First-principles data

Within LAK ΔSCF on r2SCAN geometries, an O atom (neighbours Zn at 1.87 Å (which has 4 O), Ga at 1.89 Å (4 O), In at 2.21 Å (6 O); 2.16 Å from the defect) at an O vacancy holding two H (charge 0; as two H on metals; the missing O was bonded to 1 In and 2 Ga; nearest metals Ga at 2.0 Å, Ga at 2.0 Å, In at 2.4 Å, Zn at 2.9 Å and Zn at 3.0 Å) in a-InGaZnO4 (remark: not checked against measurements; a learned potential made the glass) is found to have a XPS chemical shift ΔE_b of the O 1s level relative to its mean in the defect-free film of -0.21 eV.
Within HSE06 ΔSCF, an O atom (bonded to 2 Si at 1.63 to 1.66 Å with an angle of 140°; 3.9 Å from the defect's centre; 0.8 Å into the amorphous SiO2 from the interface) at a Si dangling bond (backed by three Si, a centre of the Pb family) (charge 0; spin moment 1 μB; 0.9 Å into the Si from the interface) in a stack of Si(111) with an overlayer of SiO2 (remark: atoms' shifts narrowly missed their lab check; one small model of the interface; the mean of any spin-split line) is found to have an O 1s core-level shift with respect to the mean binding energy in the interior of a-SiO2 without the defect of -1.05 eV.
Within HSE06 ΔSCF on r2SCAN+rVV10 geometries, an O atom (bonded to O and Si of the surface) of adsorbed atomic O on SiO2(101) (α-cristobalite, 4.9 F nm⁻²) (coverage 0.61 per nm²) (remark: not checked against measurements; a bond of the surface opens; less sure, as electrons probably drifted into a level that the hole pulls down) is found to have an O 1s binding energy shift relative to O bonded to 2 H in gas-phase H2O of 0.41 eV.
Within PBEsol ΔSCF on r2SCAN geometries, an O atom (bonded to 2 Al at 1.69 to 1.72 Å with an angle of 141°; 2.5 Å from the defect's centre; 2.6 Å into the amorphous Al2O3 from the electrode's outer plane) at a Mo vacancy (0.3 Å outside the electrode's outer plane) in a stack of amorphous Al2O3 between Mo(110) electrodes with 6.2 more O per nm² (remark: atoms' shifts narrowly missed their lab check; one small model of the interface; the stack has a lower, rebuilt form) is found to have an O 1s core-level shift relative to the same atom in the defect-free structure of -0.74 eV, an initial-state contribution to the O 1s core-level shift relative to the same atom without the defect of -1.17 eV and a final-state relaxation contribution to the O 1s BE shift vs. the same atom with no defect of 0.43 eV.